Within HSE06, tetragonal CdGeN$_2$ in I$\bar{4}$2d is found to have a theoretical smallest direct gap of 2.03 eV and a theoretical band gap with SOC of 2.03 eV.